First-principles data

## Ga3AlBAs5 (space group Cm)
mBEEF results
directionally averaged hole effective mass (harmonic mean): 0.169 m0

## Cs2K2OsO4 (space group C2/m)
AM05 results
remark: doubtful: the gap is so narrow that the bands may be inverted
directionally averaged hole effective mass (harmonic mean): 4.121 m0

## ordered Ga0.25Al0.75As0.75Sb0.25 (space group P3m1)
TPSS results
directionally averaged hole effective mass (harmonic mean): 0.236 m0

## Rb2K2CdP2 (space group R-3m)
PBEsol results
directionally averaged hole effective mass (harmonic mean): 1.904 m0
Hill-averaged shear modulus GH: 7.96 GPa
VRH-averaged elastic modulus E: 20.51 GPa
c11: 28.53 GPa
c12: 11.12 GPa

## Fr2TaOCl5 (space group I4mm)
r²SCAN results
remark: doubtful
directionally averaged hole effective mass (harmonic mean): 2.183 m0

## CaMg3F8 (space group Pm-3m)
LDA results
directionally averaged hole effective mass (harmonic mean): 1.848 m0

## BeCdSe2 (space group I-42d)
r²SCAN results
directionally averaged hole effective mass (harmonic mean): 0.414 m0

## RbNaLiAsCl6 (space group R3)
MS-B86bl results
remark: doubtful
directionally averaged hole effective mass (harmonic mean): 6.399 m0

## MgCdZnTe3 (space group Imm2)
LDA results
directionally averaged hole effective mass (harmonic mean): 0.233 m0

## TlKS (space group Pnma)
HSE06 results
directionally averaged hole effective mass (harmonic mean): 1.848 m0
median photon energy of the optical transitions: 5.000 eV

## Cs2Rb2ZnBi2 (space group R-3m)
r²SCAN results
remark: doubtful
directionally averaged hole effective mass (harmonic mean): 1.289 m0

## Al4PAs3 (space group P3m1)
r2SCAN+rVV10 results
directionally averaged hole effective mass (harmonic mean): 0.354 m0

## ordered Cd0.2Zn0.8S0.6Te0.4 (space group Imm2)
HISS+SOC results
remark: doubtful
directionally averaged hole effective mass (harmonic mean): 0.517 m0

## AgGaSTe (space group Cc)
r²SCAN results
directionally averaged hole effective mass (harmonic mean): 0.269 m0

## UO2F2 (uranyl fluoride) (space group R-3m), 2D slab, 3-layer slab
SOGGA results
directionally averaged hole effective mass (harmonic mean): 4.705 m0

## Cd3Zn2SeTe4 (space group Cm)
PBEsol results
directionally averaged hole effective mass (harmonic mean): 0.153 m0

## Ba2AuP (space group Fm-3m)
PBEsol results
directionally averaged hole effective mass (harmonic mean): 0.214 m0
Hill-averaged shear modulus GH: 24.94 GPa
VRH-averaged elastic modulus E: 62.86 GPa
c11: 83.79 GPa
c12: 23.67 GPa

## ordered Sn0.25Ge0.5Si0.25Se0.25S1.75 (space group P1)
PBEsol results
directionally averaged hole effective mass (harmonic mean): 0.927 m0
Hill-averaged shear modulus GH: 12.54 GPa
VRH-averaged elastic modulus E: 31.00 GPa
Γ-point frequency of the computational cell's topmost phonon branch: 532.9 1/cm
excess enthalpy over a mechanical mixture of P2 SnGe2SiSe8 and P2 SnGe2SiS8: 6.462 meV per atom
isotropic Poisson ratio (VRH): 0.236

## BaSrTl4O4 (space group P2/m)
vdW-DF3-opt1 results
remark: doubtful
directionally averaged hole effective mass (harmonic mean): 0.619 m0

## LiZnCl3 (space group Cmc21), 2D slab, 3-layer slab
LDA results
directionally averaged hole effective mass (harmonic mean): 3.138 m0

## Cd4SSe2Te (space group I-42m)
r2SCAN+D4 results
directionally averaged hole effective mass (harmonic mean): 0.265 m0

## Cs2NaLaBr4Cl2 (space group I4/mmm)
PBEsol+D3(BJ) results
remark: doubtful
directionally averaged hole effective mass (harmonic mean): 1.341 m0

## InAl2Se3 (space group C2/m)
r2SCAN+D3(BJ) results
directionally averaged hole effective mass (harmonic mean): 1.148 m0

## Sn4Ge4SeS7 (space group P1)
r2SCAN+rVV10 results
remark: doubtful
directionally averaged hole effective mass (harmonic mean): 0.737 m0

## SrCa2V2O8 (space group C2/m)
LDA results
directionally averaged hole effective mass (harmonic mean): 2.574 m0

## RhTeBr (space group R3m)
HLE17 results
directionally averaged hole effective mass (harmonic mean): 1.571 m0

## ordered Sr2Zn0.5Cd0.5O3 (space group C2/m)
mBEEF results
remark: doubtful
directionally averaged hole effective mass (harmonic mean): 1.979 m0

## Li2HgSiSe4 (space group I-42m)
PBEsol results
directionally averaged hole effective mass (harmonic mean): 1.269 m0
Hill-averaged shear modulus GH: 14.11 GPa
VRH-averaged elastic modulus E: 37.61 GPa
c11: 55.45 GPa
c12: 37.60 GPa

## InAl3Ga2Se5S (space group Cm)
r2SCAN+D3(BJ) results
directionally averaged hole effective mass (harmonic mean): 0.430 m0
excess enthalpy over a mechanical mixture of Cm InGa5Se5S and Cm InAl5Se5S: -20.80 meV per atom

## CaZnS2 (space group Pmmn)
r2SCAN+rVV10 results
directionally averaged hole effective mass (harmonic mean): 0.489 m0

## MoTe2 (molybdenum ditelluride) (space group P-6m2), 2D slab, 4-layer slab
PBEsol results
directionally averaged hole effective mass (harmonic mean): 0.659 m0

## γ-tin nitride
r²SCAN results
remark: doubtful
directionally averaged hole effective mass (harmonic mean): 0.837 m0